{"formula": "SCl₄", "sg": "I-43m", "xc": "r2SCAN", "calculated density [g/cc]": 2.07, "E_compound − E_competing phases [meV atom⁻¹]": -102, "atomisation energy per atom [eV atom⁻¹]": 1.89}
{"formula": "Ag₂ZnHfTe₄", "sg": "P-42m", "xc": "r²SCAN+rVV10", "calculated density [g/cc]": 6.40, "E_compound − E_competing phases [meV atom⁻¹]": 49, "atomisation energy per atom [eV atom⁻¹]": 3.57}